crystal; space group; theory; enthalpy of formation [eV per atom]
Ba4 Fe4 O11; C2/m, no. 12; DFT-r2SCAN; -2.25